| Crystal | Space group | Theory | Rms displacement at 298 K (Si, c) [Å] | Rms displacement at 298 K (Si, perpendicular to c) [Å] | Rms displacement at 298 K (P, c) [Å] | Rms displacement at 298 K (P, perpendicular to c) [Å] | Rms displacement at 298 K (O, c) [Å] | Rms displacement at 298 K (O, perpendicular to c) [Å] |
|---|---|---|---|---|---|---|---|---|
| Si5O(PO4)6 | R-3 | DFT (r2SCAN) | 0.062 | 0.061 | 0.058 | 0.058 | 0.082 | 0.082 |